Calculated properties

| crystal | symmetry | system | method | remark | E_form [eV] |
|---|---|---|---|---|---|
| Ba2Pt4Ga3Sn | P-4m2 | neutral He interstitial, 30-atom cell, from the pure elements | r2SCAN+SOC | doubtful: it includes the strain energy of another functional's geometry | 1.4 |
| Pd8Si2P | P-1, no. 2 | neutral Pd_Si, pure-element reservoirs, 33-atom supercell | PBEsol | - | 3.2 |